Formula  Case  Theory  Remark  E(+2/0) − E$_V$, with E$_V$ of In$_{0.5}$Ga$_{0.5}$As [eV]  E$_{CBM}$(In$_{0.5}$Ga$_{0.5}$As) − ε(+2/0) [eV]  ε(+2/0) − E$_{VBM}$, a-Al$_2$O$_3$ [eV]  E$_{CBM}$(a-Al$_2$O$_3$) − ε(+2/0) [eV]  E(+1/0) − E$_V$, with E$_V$ of In$_{0.5}$Ga$_{0.5}$As [eV]  E$_{CBM}$(In$_{0.5}$Ga$_{0.5}$As) − ε(+1/0) [eV]
As_Al near the Al$_2$O$_3$/cation-terminated In$_{0.5}$Ga$_{0.5}$As(001) interface  3.2 Å into the amorphous Al2O3 from interface 1, the upper cation-terminated (001) face of In0.5Ga0.5As against Al2O3, at a site bonded to 4 O  HSE06 hybrid DFT  one site in one model; one charge is only metastable; not converged with the cell's size; this method missed its lab check  -0.08  0.60  2.14  3.30  -1.17  1.69